A freestanding sheet of GeTe (space group #166) (3 ML) was studied in r²SCAN+rVV10, where its cleaving energy equals 0.29 J/m^2.